First-principles data

Compound, Space group, Case, Method, Remark, Surface energy per unit area [J m⁻²]
HgGa2SiAs4, I-4, (102) slab, DFT (r2SCAN), may be polar, 0.67
Ir2SnSb, Pmc2_1, (100) slab, DFT (r2SCAN), -, 1.55
Zn2SbAs, P2_12_12_1, (111) slab, r2SCAN+rVV10, -, 0.60
HfZrCu2, P4mm, (001) surface, DFT (r2SCAN), -, 1.77
W5B4C3, R3m, (10-14) surface, DFT (r2SCAN), -, 3.04
SmAcBe2O5, Cc, (11-2) slab, DFT (r2SCAN), -, 1.11
chalcopyrite CdSnP2, I-42d, (213) surface, DFT (r2SCAN), may be polar, 0.83
Zn2Sn2As3P, C2, (30-1) surface, r2SCAN+rVV10, -, 0.87
ZrCr2, I41/amd, (100) surface, DFT (r2SCAN), -, 2.01
HfVMo, Imma, (013) slab, DFT (r2SCAN), -, 2.63
LiBTe2, I-42d, (110) slab, r2SCAN+rVV10, -, 0.39
Li3SnGe2, Cmmm, (111) surface, r2SCAN+rVV10, -, 0.67
Sn5As2Te2, P-3m1, (0001) slab, r2SCAN+rVV10, -, 0.50
LiCa2SbO, P4/mmm, (112) surface, r2SCAN+rVV10, -, 1.00
Fe4CoGa2, R-3m, (0001) surface, DFT (r2SCAN), -, 1.65
Lu3HfPt4Sn4, P-62m, (10-12) slab, DFT (r2SCAN), -, 1.30
Cs2InSe2I, I-4m2, (114) slab, r2SCAN+rVV10, -, 0.29
RbSnBi, Pnma, (100) slab, DFT (r2SCAN), -, 0.17
TlNi2O4, Fd-3m, (311) slab, DFT (r2SCAN), -, 0.98
Ca2SnGeO6, R3, (2-1-13) slab, DFT (r2SCAN), -, 1.12
LiScO2, I4_1/amd, (100) slab, DFT (r2SCAN), -, 1.05
KBaAu4, P6/mmm, (0001) surface, DFT (r2SCAN), -, 0.40
ScSbTe, P4/nmm, (001) slab, DFT (r2SCAN), -, 0.39
In2Ge2O7, Fd-3m, (111) slab, DFT (r2SCAN), may be polar, 1.65
NdNiAl4Ge2, R-3m, "(10-17) surface, no spin", DFT (r2SCAN), -, 1.19
KNa3InGa3BiSb15, Pm, (103) slab, r2SCAN+rVV10, may be polar, 0.56
Cs2ZnSn, Cmcm, (310) slab, DFT (r2SCAN), -, 0.21
SrTi3O7, P2_1/m, (010) slab, DFT (r2SCAN), -, 1.00
K4Dy3BiSe8, R-3m, (12-32) surface, DFT (r2SCAN), -, 0.52
LuZrCdTl5, P4/mmm, (113) slab, DFT (r2SCAN), -, 0.66
BeI2, I41/acd, (111) surface, r2SCAN+rVV10, perhaps lowered by a distortion, 0.25
hR24-WB3, -, (01-12) slab, DFT (r2SCAN), -, 2.96